We ran r2SCAN+SOC on rhombohedral LaAlO3 in R-3c (+2.25% shear strain between [1-100] and [11-20]) and found that its strain energy is 1.852 meV atom⁻¹ and its shear stress τ is 2.708 GPa.
When ScNbMn2 in P4/mmm is calculated with r2SCAN+rVV10, the magnetic moment per atom is 1.12 Bohr magnetons per atom.
We ran DFT-r2SCAN on cristobalite-type PNO in I2₁2₁2₁ (uniaxial strain ε = -1.6% along [100]) (remark: without LO-TO splitting) and found that its highest optical phonon frequency at Γ is 1277 cm⁻¹.
When GaAlN2 in R-3m (+1.5% uniaxial strain along [0001]) is calculated with DFT (LDA), the theoretical Eg^dir is 2.258 eV.
When ZnHgCd₂Se₃S in Pmm2 is calculated with GLLB-SC, the electron band mass is 0.08 m_e.
We ran MACE-MPA-0 (machine-learned potential) on AlGaInAs₃ in C222₁ (remark: without LO-TO splitting) and found that its highest optical phonon frequency at Γ is 324 cm⁻¹.
When InAu2Sb in R-3m (+1.6% uniaxial strain along [1-100]) is calculated with DFT-HSE06, the theoretical band-gap energy is 0.00 eV.
When ZnMgS₂ in I4̄2d is calculated with DFT-r2SCAN, the volumetric mass density is 3.026 g/cm3, the mean NN distance is 2.370 angstrom, the lattice parameter a is 5.538 angstrom, the cell parameter along the c axis is 11.01 angstrom and the mean separation ⟨d⟩ between sulfur and its 4 closest neighbors is 2.394 angstrom.
We ran DFT-r2SCAN on Zn₂CdMgSe₂S₂ in C2 (biaxial ε∥ = -2.25%, (001) plane) (remark: without LO-TO splitting) and found that its highest optical phonon frequency at Γ is 371 cm⁻¹.
We ran DFT-HSE06 on CdMg2O3 in P3m1 (remark: without LO-TO splitting) and found that its highest optical phonon frequency at Γ is 627 cm⁻¹.
When rock-salt indium phosphide is calculated with DFT (LDA), the isotropic shear modulus μ (Hill approximation) is 31.11 GPa, the E_Hill is 83.56 GPa, the single-crystal elastic constant C11 is 143.5 GPa, the single-crystal elastic constant C12 is 61.44 GPa, the single-crystal elastic constant C44 is 25.82 GPa and the highest zone-center phonon frequency of the computed cell is 273.4 cm⁻¹. Experimentally, InP (F-43m) has a shear modulus of 34 GPa and a Young's modulus of 89 GPa.
When Nb2TiSiC4 in P3m1 (+3% shear strain between [1-100] and [0001]) is calculated with DFT-HSE06 (remark: doubtful: the k-mesh, or the interpolation on it, may be too coarse), the density of states within about 0.2 eV of the Fermi energy is 0.312 states/eV per atom.
We ran HISS+SOC on CuAg in P4/mmm and found that its density of states within about 0.2 eV of the Fermi energy is 0.210 states/eV per atom, its avg. Fermi velocity vF is 13.09 10⁵ m/s, its isotropic shear modulus μ (Hill approximation) is 36.86 GPa, its E_Hill is 98.79 GPa, its single-crystal elastic constant C11 is 182.3 GPa and its single-crystal elastic constant C12 is 50.85 GPa.
We ran AK13 on NbIrPb in F-43m (remark: doubtful) and found that its ⟨ε∞⟩ is 24.29 and its static refractive index n(0) averaged over directions is 4.929.
We ran DFT-r2SCAN on Li₃Na₃TePo₂ in Imm2 (uniaxial [001] strain of +2.25%, laterally clamped) and found that its mean NN distance is 3.057 angstrom, its shortest Na nearest-neighbour distance is 3.048 angstrom and its maximum distance from Na to its first-shell neighbors is 3.702 angstrom.
We ran PET-OMAD-S (machine-learned potential) on CuInTe2 in Cm and found that its highest zone-center phonon frequency of the computed cell is 191.8 cm⁻¹.
We ran DFT-r2SCAN on SrRuSi3 in I4mm (on the lattice of SrRuGe3) and found that its theoretical band-gap energy is 0.00 eV.
When LaPdMnGe2 in I-4m2 (+2% biaxial strain in the (110) plane, other dimensions held) is calculated with SevenNet-0 (machine-learned potential), the strain energy is 8.432 meV atom⁻¹ and the direction-averaged in-plane stress σip (positive for tension) is 3.351 GPa.
When Al₂B₄N₃P₃ in C222 is calculated with mBJ, the electron band mass is 0.30 m_e.
We ran LAK on SnTi in P6₃/mmc and found that its theoretical band-gap energy is 0.00 eV.
When Al₂Li₂Se₃Te in C2 is calculated with DFT-r2SCAN, the volumetric mass density is 3.616 g/cm3, the mean NN distance is 2.466 angstrom, the lattice parameter a is 12.42 angstrom, the lattice parameter b is 5.949 angstrom, the cell parameter along the c axis is 6.067 angstrom and the interaxial angle β in the conventional cell is 117.7 degrees.
When GaY₄N₅ in Immm (cell parameters taken from Sc₄GaN₅) is calculated with DD-PBE0, the theoretical Eg^dir is 1.027 eV.
We ran DFT-r2SCAN on ScGaN2 in P3m1 (-4.5% uniaxial strain along [1-100]) (remark: without LO-TO splitting) and found that its highest optical phonon frequency at Γ is 648 cm⁻¹.
When HfRhAu2 in P4/mmm is calculated with HISS, the single-crystal elastic constant C13 is 173.8 GPa, the single-crystal elastic constant C33 is 235.5 GPa, the single-crystal elastic constant C44 is 79.29 GPa, the Poisson's ratio (Hill) is 0.376, the longitudinal wave speed cL in a polycrystal is 3.999 km s⁻¹ and the aggregate shear-wave velocity VS is 1.785 km s⁻¹.